r2SCAN-D4/SMD//B3LYP-D4 run on H2O2-mediated oxidation of the SiGe model compound Ge(SiH3)2(OH)–H at the Ge–H bond in water, 3 further explicit waters, etchant at 1 mol/L, one-step oxidation (remark: this method missed its lab check; B3LYP-D4 and ωB97M-V disagree, so the saddle may be misplaced; ωB97M-V's barriers for Ge and SiGe are far above those from measured etch rates) finished: Gibbs energy barrier at 25 °C (largest rise from the reactants or any minimum reached first) = 77.3 kJ/mol, log10 of the Eyring rate per bond in s⁻¹ (25 °C, 1 mol/L of etchant) = -0.8
transition-state theory on optB88-vdW//r2SCAN+rVV10 run on amorphous HfO2 with 6.7 OH per nm², reaction O-H* + Hf(OtBu)4 → O-Hf(OtBu)3* + tBuOH (Hf(OtBu)4 = tetrakis(tert-butoxo)hafnium) at a full inhibitor layer of trimethoxy(propyl)silane (bound by Si(nPr)(OMe)3 + H* → SiC5H13O2* + CH4O; 2.5 per nm²), less one molecule per cell,, 1.19 nm² cell, gas at 10 Pa (remark: not checked against measurements; from a constrained structure, not a true saddle; one patch of a glass that a learned potential made; the top may be a constrained point on the way into the layer; with estimated vibrations) finished: log10 of the reverse rate constant in s⁻¹ (250 °C) = 8.8, log10 of the reaction probability per collision (250 °C) = -7.8
r2SCAN ΔSCF on r2SCAN+rVV10 geometries run on Si(110) slab with every first-layer Si singly terminated by H, surface Si atom (bonded to 3 Si, and to O of the adsorbate; level with the adsorbate-free surface's top heavy atom) beside reacted MoO2Cl2 (turned into Cl2HMoO2 (with H from the slab, on Si)), coverage 0.80 per nm² (remark: its lab check passed, but had no case like this; other products may be lower) finished: core-level Si 2p3/2 binding energy (from the vacuum level of the adsorbate-free surface, calibrated to one measured line) = 104.83 eV, core-level Si 2p3/2 binding-energy shift (relative to the substrate's own line) = 0.95 eV, initial-state part of the Si 2p3/2 shift (relative to the substrate's own line) = 0.62 eV, final-state (screening) part of the Si 2p3/2 shift (relative to the substrate's own line) = 0.33 eV
r2SCAN + dilute-defect thermodynamics run on ZrSi (Cmcm, no. 63), silicon vacancy (remark: this method missed its lab check on diffusion in compounds) finished: effective (Arrhenius) formation energy at 300 °C (stoichiometric crystal) = 2.27 eV, effective (Arrhenius) formation energy at 300 °C (0.2 at.% excess Si) = 3.92 eV, effective (Arrhenius) formation energy at 300 °C (0.2 at.% excess Zr) = 0.00 eV